crystal & symmetry & system & method & remark & result \\
\hline
AsS2 & P21 & Ga substituting for S (site 3 of 8), 1 in 16 & rVV10 & - & ΔE_sub 0.72 eV \\
Ti2V2CN3 & R-3m & (11-20) surface, 4.4 Å film & DFT (LDA) & - & workfunction 4.25 eV \\
Ba4CaZn & - & (101) film, about 8 Å thick (on the ordered crystal's own axes) & HSE12 & doubtful: this k-mesh is coarse for a metal & workfunction 2.30 eV \\
HfZr3V3N7 & R3m & - & DFT (r2SCAN) & - & lattice constant a 3.145 angstrom; lattice parameter c 51.90 angstrom \\
Ca2LaAlN & P2/m & Fe on the Al site (Fe_Al), 1-in-6 replacement & DFT-PBEsol & - & ΔE_sub 2.41 eV \\
TiHg & P4/mmm & (101) surface, 14.4 Å film & DFT (r2SCAN) & - & workfunction 4.40 eV \\
Hf4AlC2Se & P-6m2 & neutral missing Al atom (V_Al), 32-atom cell, μ_i = μ_i(pure element) & SCAN & doubtful: it includes the strain energy of another functional's geometry & defect formation energy 3.02 eV \\
CeRuSn & C2/m & (010) surface, 9.5 Å film & DFT (r2SCAN) & - & average DOS within approximately ±0.2 eV of the Fermi level 0.973 states/eV per atom \\
Nb2Se3 & P3m1 & 2D form, 3-layer stack & DFT (r2SCAN) & doubtful & workfunction 5.30 eV \\
Au3Ag6In2 & C2/m & - & PET-OMAD-S (machine-learned potential) & - & isotropic shear modulus μ (Hill approximation) 28.39 GPa; Young's modulus (Voigt–Reuss–Hill average) 78.46 GPa; isotropic Poisson ratio (VRH) 0.382; v_L (polycrystal) 3.417 km/s; transverse sound velocity v_t of the polycrystalline aggregate 1.495 km/s; Debye temperature (elastic) 193.8 K \\
CaY2Al9 & R-3m & Hf on the Ca site (Hf_Ca), 1-in-4 replacement & DFT-PBEsol & - & average DOS within approximately ±0.4 eV of the Fermi level 0.477 states/eV per atom \\
CoC4N2H8O4 & C2/m & sheet, 1 layer & SOGGA & - & maximum atom-resolved spin moment 2.570 Bohr magnetons \\
Cd3ZnS4 & R3m & - & DSH & - & calculated max. energy gap near E_F 2.735 eV; calculated electronic gap between occupied and empty levels 2.735 eV \\
La2TaN3O & Immm & neutral missing Ta atom (V_Ta), 35-site supercell & DFT (r2SCAN) & - & maximum atom-resolved spin moment 0.703 Bohr magnetons \\
Ga3AlAs2Sb2 & P1 & - & HSE12s & - & calculated electronic gap between occupied and empty levels 0.145 eV \\
MnRu5Al4 & P4/mmm & - & DFT (LDA) & - & calculated energy band gap 0.00 eV \\